* lead zirconium titanium oxide (Pb2ZrTiO6) (#123), at 7.5 GPa: PBE computed min. direct gap 2.269 eV
* ZB GaAs, on the lattice of AlAs: PBE0@PBE computed min. direct gap 1.593 eV [measured: unstrained GaAs (sphalerite, F-43m): band gap 1.43 eV (at Γ)]
* CdGeO2Br2 (#25), at 3 GPa: r²SCAN+rVV10 computed min. direct gap 0.601 eV
* WMoS2Se2, sheet, +0.8% uniaxial strain along a shortest lattice vector: HSE06 computed min. direct gap 1.974 eV